Calculated properties

NbVO5 in Pnma, (100) surface by r2SCAN+rVV10 => surface energy per unit area 0.55 J/m^2
monoclinic Ca2Pd2In(11-3) surface in C2/c, No. 15 by DFT (r2SCAN) => work function Φ 3.39 eV
Cd4BeS5 in I-4 by a photodiode's simulation (drift-diffusion, with HSE06's gap and carriers and r2SCAN+rVV10's spectrum) => bandwidth-efficiency product (BEP) 0.00 GHz, quantum efficiency at a wavelength of 850 nm 0.00 %
orthorhombic La2B3C2 in Cmmm, No. 65 by DFT (r2SCAN) => average volume per atom 14.1 Å³/atom
tetragonal CdIn2SnAs4 in I-42m, No. 121 by HSE06+D3 => calculated bandgap 0.51 eV
ScNb2C3 in P-3m1 by r2SCAN, from the optical spectrum => ħω_p (Drude) 4.69 eV
Li4Ni3Ti3Sb2O16 in Cm by r2SCAN+U (remark: without scattering by spins) => a-axis lattice thermal conductivity κ_lat at 300 K (r2SCAN+U, phonon BTE) 3.83 W/mK, lattice thermal conductivity along the b axis at 300 K (BTE, r2SCAN+U) 5.49 W/mK, r²SCAN+U Boltzmann transport lattice thermal conductivity κ_lat along [001] at 300 K 4.71 W/mK, largest eigenvalue of κ_lat (r2SCAN+U, phonon BTE, T = 300 K) 5.49 W/mK, r2SCAN+U BTE mean phonon thermal conductivity at 300 K neglecting phonon-isotope scattering 4.69 W/mK
orthorhombic SiAs2 in Pbam, No. 55 by hybrid DFT (HSE06) => calculated smallest direct band-gap energy Eg,dir 1.63 eV
phi-Mn3Al10 by DFT (r2SCAN) => spectral width of the hyperbolic region 0.00 eV, CIE 1976 a,b chroma 1, L* colour parameter 81, red–green coordinate a* 0.00, b* component in CIE L*a*b* color space 1, minimum ħω_p over polarizations 2.05 eV
rhombohedral NaInNb(PO4)3 in R-3, No. 148 by an optimally tuned hybrid (PBE-based, with a spin-orbit correction) => offset of the lowest direct gap above the band gap, calculated with the optimally tuned hybrid 0.00 eV
monoclinic Pd6Ag3Sn in P2/m, No. 10 by DFT (r2SCAN) => ρ_calc 11.21 g/cm^3, energy relative to competing phases 30 meV/atom, E_coh per atom 3.86 eV per atom, DOS at EF 0.39 per eV per atom
CaVO2 in C2/m, temperature: 300 by hybrid DFT (HSE06) (remark: without scattering by spins) => κph at 300 K along the most thermally conductive direction, from the BTE at the HSE06 level 22.42 W/mK, mean phonon thermal conductivity κph at 300 K for isotopically pure material (Boltzmann transport, HSE06) 19.11 W/mK, κL along a at 300 K (HSE06, BTE) 18.25 W/mK, κL along b at 300 K (BTE, HSE06) 18.68 W/mK, c-axis lattice thermal conductivity at 300 K from the Boltzmann transport equation with HSE06 21.74 W/mK
tetragonal GdCo4B4 in P42/nmc, No. 137 by DFT (r2SCAN) => formation energy per atom -0.40 eV per atom
monoclinic SnW2O8 in C2/c, No. 15 by r2SCAN+rVV10 => bulk modulus B0 119 GPa
orthorhombic PtSiSb in Pbca, No. 61, temperature: 300 by Boltzmann equation in the hybrid HSE06 (remark: k-mesh untested) => HSE06-BTE ⟨κl⟩ at 300 K 18.43 W/mK, phonon thermal conductivity κph in the direction where it is lowest, from the Boltzmann equation with HSE06 at 300 K 14.32 W/mK, ratio of maximum to minimum directional lattice thermal conductivity at 300 K from the Boltzmann transport equation with HSE06 1.63
CuBCl4 in P-42c by hybrid DFT (HSE06) => calculated bandgap 5.34 eV